At the r²SCAN level, GaAsSe (#166) shows an E$_{form}$ of -0.45 eV atom⁻¹.

At the r2SCAN+rVV10 level, TcGa31Sn7Sb16AsTe8 (Cm) shows an E$_{form}$ of -0.15 eV atom⁻¹.

According to r2SCAN+rVV10, Sc$_{18}$Sn$_{4}$N$_{17}$ (#166) has an E$_{form}$ of -1.98 eV atom⁻¹.

At the GGA-PBEsol level, Zr7C2N6 (P4332) shows an E$_{form}$ of -1.53 eV atom⁻¹.

According to r²SCAN, GeWSiN$_{4}$ (#160) has an E$_{form}$ of -0.69 eV atom⁻¹.

According to r2SCAN+rVV10, LaTa$_{3}$Se$_{6}$ (#193) has an E$_{form}$ of -1.25 eV atom⁻¹.

At the r2SCAN+rVV10 level, ordered CsSbTe$_{0.5}$S$_{1.5}$ (#2) shows an E$_{form}$ of -0.82 eV atom⁻¹.

According to r²SCAN, ZrSb2 (P4/nmm) has an E$_{form}$ of -0.57 eV atom⁻¹.

According to r²SCAN, Sc2ZrTlP2S2 (P63/mmc) has an E$_{form}$ of -1.60 eV atom⁻¹.

According to r2SCAN+rVV10, CaHgMo$_{2}$O$_{8}$ (#13) has an E$_{form}$ of -2.20 eV atom⁻¹.

According to GGA-PBEsol, V3O (C2/m) has an E$_{form}$ of -1.07 eV atom⁻¹.

According to r²SCAN, double perovskite LiLa$_{2}$TaO$_{6}$ has an E$_{form}$ of -3.39 eV atom⁻¹.